Simulation summary

C$_{10}$H$_8$O$_5$ (space group P$\bar{1}$); r2SCAN+rVV10; C$_{11}$: 19.5 GPa; C$_{12}$: 6.8 GPa; C$_{13}$: 11.1 GPa; C$_{22}$: 78.9 GPa; C$_{23}$: 10.8 GPa; C$_{33}$: 28.1 GPa
BaOs$_2$P$_2$ (space group I4/mmm); r2SCAN meta-GGA; density of electronic states at ε$_F$: 0.34 per eV per atom
AmHO$_{12}$P$_4$ (space group P$\bar{1}$); r2SCAN meta-GGA; average Bader charge of Am: 2.33 e; average Bader charge of H: 0.68 e; average Bader charge of P: 3.89 e; average Bader charge of O: -1.55 e
Al$_2$MnS$_3$Se (space group P1); HSE06 hybrid DFT; calculated E$_{gap}$: 3.7 eV
Ba$_3$Si$_4$ (space group Immm); r2SCAN meta-GGA; σ$_{abs}$/V for a small spherical nanoparticle in water at λ = 400–700 nm: 12 μm²/μm³; σ$_{abs}$/V for a small spherical nanoparticle in water at λ = 700–1350 nm: 10 μm²/μm³
C$_{10}$H$_{12}$CdN$_2$O$_8$S$_2$ (space group P2$_1$/c); r2SCAN+rVV10 shifted to the HSE06 gap; optical absorption edge at 1 μm⁻¹ (direct transitions only): 5.36 eV; calculated absorption onset energy minus bandgap: 0.08 eV; optical absorption edge at 10 μm⁻¹ (direct transitions only): 5.45 eV; α$_{direct}$ at λ = 589 nm: 0.00 per μm; ideal PCE at 0.5 μm absorber thickness (direct transitions only): 0.0 %
Ge$_4$IrRh$_3$ (space group Pm); r2SCAN meta-GGA; rhodium 4d density of states at the Fermi energy per eV per rhodium atom: 0.51; iridium 5d density of states at the Fermi energy per eV per iridium atom: 0.60; germanium 4s density of states at the Fermi energy per eV per germanium atom: 0.053; germanium 4p density of states at the Fermi energy per eV per germanium atom: 0.29
CeHo$_2$K$_3$S$_6$ (space group C2/m); r2SCAN+rVV10; d$_{NN}$(Ho–S): 2.75 Å; d$_{NN}$(Ce–S): 2.85 Å; d$_{NN}$(K–S): 3.12 Å
AmKS$_2$ (space group R$\bar{3}$m); r2SCAN+rVV10; density of states at the Fermi level with spin-orbit coupling: 0.60 per eV per atom
PdZn$_3$Zr$_3$ (space group Imm2); r2SCAN meta-GGA; bulk modulus K: 115 GPa
SnClF (space group Pnma); r2SCAN+rVV10; shear modulus G: 11.7 GPa; elastic modulus (E): 29.5 GPa; ν: 0.26; ρ$_{calc}$: 4.35 g/cm³; bulk modulus B: 18.9 GPa; universal anisotropic index: 1.8
AuIrPt$_2$ (space group R$\bar{3}$m), 193Ir Mössbauer spectrum; r2SCAN meta-GGA; δ(Ir) relative to metallic Ir: -0.45 mm/s